Calculated properties

RPBE run on grain-boundary diffusion of Al along the Σ11 (113)[1-10] symmetric tilt boundary of fcc Ir (remark: the same calculation in r2SCAN missed its lab check) finished: activation energy including any defect formation (along [1-10]) = 2.46 eV, activation energy including any defect formation (along [33-2]) = 3.55 eV, activation energy in the easiest direction minus the bulk's = -1.39 eV, activation energy in the easiest direction minus the bulk's, plus the segregation energy = -1.59 eV